DFT results

ZnNiCoTi (I-4m2) | r²SCAN | lattice constant a 3.906 Å | lattice constant c 6.332 Å | density 7.938 g/cm³ | mean distance to the nearest neighbour 2.514 Å | mean distance from Ti to its 12 nearest neighbours 2.597 Å